Simulation summary

## TaInAsSe (space group P3m1)
r2SCAN+rVV10 results
E_f: -0.42 eV atom⁻¹

## AlLiSn3 (space group P-4m2)
r2SCAN+rVV10 results
E_f: -0.08 eV atom⁻¹

## AgGaSiS4 (space group I-4)
DFT-r2SCAN results
E_f: -0.69 eV atom⁻¹

## HfO3V (space group Pna21)
r2SCAN+U results
E_f: -3.12 eV atom⁻¹

## Bi2HgMg2Na6O12Sr (space group P2)
DFT-r2SCAN results
E_f: -1.76 eV atom⁻¹

## Hf3ON3 (space group I-43m)
DFT-r2SCAN results
E_f: -2.21 eV atom⁻¹

## CsGaSnTe4 (space group P4/nbm)
r2SCAN+rVV10 results
E_f: -0.57 eV atom⁻¹

## Cs4Ge2Hg3Se12Zn3 (space group C2)
DFT-r2SCAN results
E_f: -0.81 eV atom⁻¹

## I2Pt (space group Cmce)
DFT-r2SCAN results
E_f: -0.18 eV atom⁻¹
measured: I2Pt (phase not stated): formation enthalpy = -16.7 kJ/mol (298 K)

## O7Pt2Sm2 pyrochlore
DFT-HSE06 results
E_f: -2.03 eV atom⁻¹

## MoS6SnTa2 (space group P6322)
DFT-PBEsol results
E_f: -1.04 eV atom⁻¹

## Pd2RhSn4 (space group R-3m)
DFT-r2SCAN results
E_f: -0.40 eV atom⁻¹